* near-interface trivalent silicon (two Si back bonds, one O back bond), SiO₂ on Si(001), 1.2 Å into the Si from interface 1, total charge 0, reaction: Si• + HF → Si-F + H: HSE06 + transition-state theory with a kT/h prefactor (remark: one path at one site in one model; the released atom ends up bonded, not free; not checked against measurements) common logarithm of the forward rate coefficient in s⁻¹, with zero-point correction, at 125 °C 4.1, common logarithm of the forward rate coefficient in s⁻¹, with zero-point correction, at 400 °C 7.9, log10 kr (s⁻¹, ZPE-corrected, T = 125 °C) -9.4, log10 kr (s⁻¹, ZPE-corrected, T = 400 °C) -0.1
* a Si dangling bond (backed by three C) near the interface of nitrided SiO2 on the polar faces of 4H-SiC, 0.7 Å into the 4H-SiC from interface 1, the Si face, (0001), of 4H-SiC against nitrided SiO2, total charge +1, reaction: Si-H + H on an anion → bare Si + H2: HISS + transition-state theory with a kT/h prefactor (remark: one path at one site in one model; the same calculation in HSE06 missed its lab check) common logarithm of the forward rate coefficient in s⁻¹, with zero-point correction, at 125 °C -1.4, common logarithm of the forward rate coefficient in s⁻¹, with zero-point correction, at 400 °C 4.7
* •Si≡Si3 defect near the HfO₂/Si(001) interface, 0.7 Å into the Si from interface 2, the lower (001) face of Si against HfO2, total charge 0, reaction: Si• + NH3 → Si-NH2 + H: RPBE + transition-state theory with a kT/h prefactor (remark: one path at one site in one model; the released atom ends up bonded, not free; more than one step, with one saddle converged; not checked against measurements) common logarithm of the forward rate coefficient in s⁻¹, with zero-point correction, at 125 °C 2.3, common logarithm of the forward rate coefficient in s⁻¹, with zero-point correction, at 400 °C 6.9, log10 kr (s⁻¹, ZPE-corrected, T = 125 °C) -1.0, log10 kr (s⁻¹, ZPE-corrected, T = 400 °C) 4.9
* a Ge dangling bond (backed by two Si and one Ge) near the interface of SiO2 on relaxed Si0.75Ge0.25(001), 1.4 Å into the Si0.75Ge0.25 from interface 1, total charge 0, reaction: Ge• + H2 → Ge-H + H: RPBE + transition-state theory with a kT/h prefactor (remark: one path at one site in one model; the released atom ends up bonded, not free; the reactants have a lower arrangement; the same calculation in HSE06 missed its lab check) common logarithm of the forward rate coefficient in s⁻¹, with zero-point correction, at 125 °C -2.6, common logarithm of the forward rate coefficient in s⁻¹, with zero-point correction, at 400 °C 4.0
* near-interface Si dangling bond with two Si neighbours and one O neighbour in Al:HfO₂/SiO₂/Si(001), 0.5 Å into the Si from interface 1, the upper (001) face of Si against SiO2, total charge 0, reaction: Si• + H2 → Si-H + H: LC-ωPBE + transition-state theory with a kT/h prefactor (remark: one path at one site in one model; the same calculation in HSE06 missed its lab check) common logarithm of the forward rate coefficient in s⁻¹, with zero-point correction, at 125 °C 3.5, common logarithm of the forward rate coefficient in s⁻¹, with zero-point correction, at 400 °C 7.6
* Ga DB backed by three N atoms near the Al₀.₂₅Ga₀.₇₅N(0001)/Al₂O₃ interface, 0.9 Å into the Al0.25Ga0.75N from interface 1, the Ga face, (0001), of Al0.25Ga0.75N against Al2O3, total charge 0, reaction: Ga-H + H2O → Ga-OH + H2: r²SCAN+rVV10 + transition-state theory with a kT/h prefactor (remark: one path at one site in one model; not checked against measurements) common logarithm of the forward rate coefficient in s⁻¹, with zero-point correction, at 125 °C 5.3, common logarithm of the forward rate coefficient in s⁻¹, with zero-point correction, at 400 °C 8.7
* an As dangling bond (backed by one As, one Ga and one In) near the interface of Al2O3 on As-terminated In0.5Ga0.5As(001), 1.4 Å into the In0.5Ga0.5As from interface 2, the lower As-terminated (001) face of In0.5Ga0.5As against Al2O3, total charge +1, reaction: As-H + H on an anion → bare As + H2: r²SCAN + transition-state theory with a kT/h prefactor (remark: one path at one site in one model; the bonds that change differ from those named; not checked against measurements) common logarithm of the forward rate coefficient in s⁻¹, with zero-point correction, at 125 °C 3.7, common logarithm of the forward rate coefficient in s⁻¹, with zero-point correction, at 400 °C 7.7
* an N dangling bond (backed by three Ga) near the interface of SiO2 on the polar faces of GaN, 0.9 Å into the GaN from interface 2, the N face, (000-1), of GaN against SiO2, total charge 0, reaction: N• + H2 → N-H + H: r²SCAN + transition-state theory with a kT/h prefactor (remark: one path at one site in one model; a higher saddle may be missing; not checked against measurements) common logarithm of the forward rate coefficient in s⁻¹, with zero-point correction, at 125 °C -2.0, common logarithm of the forward rate coefficient in s⁻¹, with zero-point correction, at 400 °C 4.3, log10 kr (s⁻¹, ZPE-corrected, T = 125 °C) -6.2, log10 kr (s⁻¹, ZPE-corrected, T = 400 °C) 1.8
* N(Si)2 dangling-bond defect near the interfaces of Si₃N₄ with the polar faces of GaN, 2.4 Å into the amorphous Si3N4 from interface 2, the N face, (000-1), of GaN against Si3N4, total charge 0, reaction: N• + H2 → N-H + H: HISS + transition-state theory with a kT/h prefactor (remark: one path at one site in one model; the released atom ends up bonded, not free; not checked against measurements) common logarithm of the forward rate coefficient in s⁻¹, with zero-point correction, at 125 °C 1.5, common logarithm of the forward rate coefficient in s⁻¹, with zero-point correction, at 400 °C 6.4
* oxygen vacancy near the a-HfO₂/a-In₃GaZn₂O₈ interface, 1.4 Å into the amorphous HfO2 from interface 2, total charge +1, reaction: H in the O vacancy → the vacancy + H on a nearby anion: HSE06 + transition-state theory with a kT/h prefactor (remark: one path at one site in one model; not checked against measurements) common logarithm of the forward rate coefficient in s⁻¹, with zero-point correction, at 125 °C -1.8, common logarithm of the forward rate coefficient in s⁻¹, with zero-point correction, at 400 °C 4.5, log10 kr (s⁻¹, ZPE-corrected, T = 125 °C) 2.8, log10 kr (s⁻¹, ZPE-corrected, T = 400 °C) 7.1
* oxygen vacancy near the a-Al₂O₃/a-InGaZn₄O₇ interface, 0.2 Å into the amorphous Al2O3 from interface 1, total charge +1, reaction: H in the O vacancy → the vacancy + H on a nearby anion: HSE06 + transition-state theory with a kT/h prefactor (remark: one path at one site in one model; may include a change elsewhere in the stack; not checked against measurements) common logarithm of the forward rate coefficient in s⁻¹, with zero-point correction, at 125 °C -2.6, common logarithm of the forward rate coefficient in s⁻¹, with zero-point correction, at 400 °C 4.0, log10 kr (s⁻¹, ZPE-corrected, T = 125 °C) -1.1, log10 kr (s⁻¹, ZPE-corrected, T = 400 °C) 4.9
* host O atom near the interface of a-HfO₂ on a-In₂O₃, 0.3 Å into the amorphous In2O3 from interface 2, total charge +1, reaction: O-H → H on another O, sought towards the channel's middle: HISS + transition-state theory with a kT/h prefactor (remark: one path at one site in one model; not checked against measurements) common logarithm of the forward rate coefficient in s⁻¹, with zero-point correction, at 125 °C 8.2, common logarithm of the forward rate coefficient in s⁻¹, with zero-point correction, at 400 °C 10.3, log10 kr (s⁻¹, ZPE-corrected, T = 125 °C) 5.8, log10 kr (s⁻¹, ZPE-corrected, T = 400 °C) 8.9
* regular network Si-O bond near the interface of a-InGaZnO₄ with an a-SiO₂ overlayer, 0.1 Å into the amorphous InGaZnO4 from interface 2, total charge 0, reaction: Si-O + H2O → Si-OH + H-O: HSE06 + transition-state theory with a kT/h prefactor (remark: one path at one site in one model; not checked against measurements) common logarithm of the forward rate coefficient in s⁻¹, with zero-point correction, at 125 °C -5.3, common logarithm of the forward rate coefficient in s⁻¹, with zero-point correction, at 400 °C 2.4
* unsaturated Si bond on an Si atom bonded to one Ge, one O and one Si near the interface of HfO₂/SiO₂ on Si₀.₇₅Ge₀.₂₅(001) with the in-plane lattice constant of Si, 0.6 Å into the Si0.75Ge0.25 from interface 1, the upper (001) face of Si0.75Ge0.25 against SiO2, total charge 0, reaction: Si-H + HF → Si-F + H2: HSE06 + transition-state theory with a kT/h prefactor (remark: one path at one site in one model; more than one step, with one saddle converged; not checked against measurements) common logarithm of the forward rate coefficient in s⁻¹, with zero-point correction, at 125 °C 4.1, common logarithm of the forward rate coefficient in s⁻¹, with zero-point correction, at 400 °C 7.9, log10 kr (s⁻¹, ZPE-corrected, T = 125 °C) -17.5, log10 kr (s⁻¹, ZPE-corrected, T = 400 °C) -4.8
* N(Si)2 dangling-bond defect near the interfaces of Si₃N₄ with the polar faces of Al₀.₂₅Ga₀.₇₅N, 2.7 Å into the amorphous Si3N4 from interface 1, the metal face, (0001), of Al0.25Ga0.75N against Si3N4, total charge 0, reaction: N• + H2 → N-H + H: HISS + transition-state theory with a kT/h prefactor (remark: one path at one site in one model; the dangling bond's spin starts on another atom; the released atom ends up bonded, not free; more than one step, with one saddle converged; not checked against measurements) common logarithm of the forward rate coefficient in s⁻¹, with zero-point correction, at 125 °C 9.6, common logarithm of the forward rate coefficient in s⁻¹, with zero-point correction, at 400 °C 11.2, log10 kr (s⁻¹, ZPE-corrected, T = 125 °C) -11.7, log10 kr (s⁻¹, ZPE-corrected, T = 400 °C) -1.4
* oxygen vacancy near the a-Al₂O₃/a-InGa₃Zn₂O₈ interface, 1.3 Å into the amorphous Al2O3 from interface 2, total charge +1, reaction: H in the O vacancy → the vacancy + H on a nearby anion: r²SCAN + transition-state theory with a kT/h prefactor (remark: one path at one site in one model; not checked against measurements) common logarithm of the forward rate coefficient in s⁻¹, with zero-point correction, at 125 °C -10.3, common logarithm of the forward rate coefficient in s⁻¹, with zero-point correction, at 400 °C -0.6, log10 kr (s⁻¹, ZPE-corrected, T = 125 °C) 5.2, log10 kr (s⁻¹, ZPE-corrected, T = 400 °C) 8.6
* regular network Hf-O bond near the interface of a-InGaZn₄O₇ with an a-HfO₂ overlayer, 1.7 Å into the amorphous HfO2 from interface 2, total charge 0, reaction: among the atoms of Hf-O + HF, a step that breaks In-F, Zn-F, Hf-O, Hf-O and O-H and forms Zn-O, O-H, Hf-F and Hf-F: RPBE + transition-state theory with a kT/h prefactor (remark: one path at one site in one model; a more direct path may be much lower; may include a change elsewhere in the stack; not checked against measurements) common logarithm of the forward rate coefficient in s⁻¹, with zero-point correction, at 125 °C -9.8, common logarithm of the forward rate coefficient in s⁻¹, with zero-point correction, at 400 °C -0.3, log10 kr (s⁻¹, ZPE-corrected, T = 125 °C) 4.4, log10 kr (s⁻¹, ZPE-corrected, T = 400 °C) 8.1
* vacant oxygen site near the boundary between amorphous Al₂O₃ and the (2̄01) face of β-phase Ga₂O₃, 1.0 Å into the amorphous Al2O3 from interface 2, total charge +1, reaction: H in the O vacancy → the vacancy + H on a nearby anion: r²SCAN + transition-state theory with a kT/h prefactor (remark: one path at one site in one model; not checked against measurements) common logarithm of the forward rate coefficient in s⁻¹, with zero-point correction, at 125 °C -24.9, common logarithm of the forward rate coefficient in s⁻¹, with zero-point correction, at 400 °C -9.2
* missing N atom near the interface of an Al₂SiO₅ film on GaN(0001), 1.5 Å into the GaN from interface 1, the Ga face, (0001), of GaN against Al2SiO5, total charge +1, reaction: the N vacancy + H2 → 2 H on its cations: r²SCAN + transition-state theory with a kT/h prefactor (remark: one path at one site in one model; not checked against measurements) common logarithm of the forward rate coefficient in s⁻¹, with zero-point correction, at 125 °C 10.8, common logarithm of the forward rate coefficient in s⁻¹, with zero-point correction, at 400 °C 11.9, log10 kr (s⁻¹, ZPE-corrected, T = 125 °C) -6.8, log10 kr (s⁻¹, ZPE-corrected, T = 400 °C) 1.5
* gallium dangling bond back-bonded to three nitrogen atoms near the interface of SiO₂ on polar Al₀.₂₅Ga₀.₇₅N faces, 0.6 Å into the Al0.25Ga0.75N from interface 1, the metal face, (0001), of Al0.25Ga0.75N against SiO2, total charge 0, reaction: Ga• + H2 → Ga-H + H: RPBE + transition-state theory with a kT/h prefactor (remark: one path at one site in one model; the H2 is bound to the site; the released atom ends up bonded, not free; not checked against measurements) common logarithm of the forward rate coefficient in s⁻¹, with zero-point correction, at 125 °C -1.4, common logarithm of the forward rate coefficient in s⁻¹, with zero-point correction, at 400 °C 4.7, log10 kr (s⁻¹, ZPE-corrected, T = 125 °C) 2.2, log10 kr (s⁻¹, ZPE-corrected, T = 400 °C) 6.8
* an O vacancy near the interface of Al2O3 on Ga-terminated GaAs(001), 0.1 Å into the amorphous Al2O3 from interface 1, the upper cation-terminated (001) face of GaAs against Al2O3, total charge +1, reaction: H in the O vacancy → the vacancy + H on a nearby anion: HISS + transition-state theory with a kT/h prefactor (remark: one path at one site in one model; not checked against measurements) common logarithm of the forward rate coefficient in s⁻¹, with zero-point correction, at 125 °C -7.2, common logarithm of the forward rate coefficient in s⁻¹, with zero-point correction, at 400 °C 1.3
* •Ge≡Ge3 defect near the GeO₂/Ge(001) interface, 0.9 Å into the Ge from interface 1, total charge -1, reaction: Ge-H + H in a bond of the channel → bare Ge + H2: HSE06 + transition-state theory with a kT/h prefactor (remark: one path at one site in one model; the bonds that change differ from those named; not checked against measurements) common logarithm of the forward rate coefficient in s⁻¹, with zero-point correction, at 125 °C 7.2, common logarithm of the forward rate coefficient in s⁻¹, with zero-point correction, at 400 °C 9.7, log10 kr (s⁻¹, ZPE-corrected, T = 125 °C) -7.5, log10 kr (s⁻¹, ZPE-corrected, T = 400 °C) 1.1
* regular network Hf-O bond near the interface of a-InGa₃Zn₂O₈ with an a-HfO₂ overlayer, 3.0 Å into the amorphous HfO2 from interface 1, total charge 0, reaction: Hf-O + H2 → Hf-H + H-O: HISS + transition-state theory with a kT/h prefactor (remark: one path at one site in one model; the reactants have a lower arrangement; not checked against measurements) common logarithm of the forward rate coefficient in s⁻¹, with zero-point correction, at 125 °C 8.4, common logarithm of the forward rate coefficient in s⁻¹, with zero-point correction, at 400 °C 10.5
* oxygen vacancy near the a-HfO₂/a-InGaZnO₄ interface, 2.0 Å into the amorphous InGaZnO4 from interface 2, total charge 0, reaction: the O vacancy + H2 → 2 H on its cations: HISS + transition-state theory with a kT/h prefactor (remark: one path at one site in one model; not checked against measurements) common logarithm of the forward rate coefficient in s⁻¹, with zero-point correction, at 125 °C 1.6, common logarithm of the forward rate coefficient in s⁻¹, with zero-point correction, at 400 °C 6.4, log10 kr (s⁻¹, ZPE-corrected, T = 125 °C) -2.9, log10 kr (s⁻¹, ZPE-corrected, T = 400 °C) 3.8